compound  case  theory  remark  εF − εc for the undoped host with a jellium background at matched electron concentration [eV]
2H-MoS2 (P63/mmc) with Re on 4.17% of the Mo sites (7.7×10²⁰ cm⁻³)  bulk layered crystal, periodic array of neutral dopants, at the undoped r2SCAN+rVV10 lattice, no spin-orbit coupling  HSE06 on r2SCAN+rVV10 geometries  not checked against measurements; the sampled k-points may miss some valleys  0.083